We ran transition-state theory on HSE06-D3(BJ)//r2SCAN+rVV10 with a CCSD(T) cluster correction on the etch step (*O)3SiF + H2O(g) → (*O)2SiF(OH) + *OH (H2O breaking the Si-O back bond; biaxially strained by +2%) on (101) surface of α-cristobalite SiO₂ with a single-silanol density of 4.9 nm⁻² (in-plane cell area of 1.70 nm²) (remark: r2SCAN+rVV10 missed its lab check on barriers; a higher saddle may lie on the way) and found that its log10 reaction rate (s⁻¹ per free site, from gas, 1 Torr, 25 °C) is -18.1, its log10 reaction rate (s⁻¹ per free site, from gas, 1 Torr, 250 °C) is -9.5, its log10 reaction rate (s⁻¹ per free site, from gas, 1 Torr, 600 °C) is -4.7, its log10 of the rate constant in s⁻¹ for passage from the adsorbed state through the TS at 25 °C is -17.7, its log10 of the rate constant in s⁻¹ for passage from the adsorbed state through the TS at 250 °C is -4.8 and its log10 of the rate constant in s⁻¹ for passage from the adsorbed state through the TS at 600 °C is 2.1.